First-principles data

According to PET-MAD-S 1.6 (machine-learned potential), PdLa2Si3 (space group Pmm2) (under biaxial strain of +2% in the (001) plane) has a volume per atom of 22.6 Å³/atom. According to Stillinger-Weber (force field), Hg2CdS3 (space group P3m1) has a volume per atom of 25.0 Å³/atom. At the LDA level, BeCd5S4Se2 (space group Pmm2) shows a volume per atom of 23.1 Å³/atom. According to optB88-vdW, SrCaSTe (space group R3m) has a volume per atom of 29.9 Å³/atom.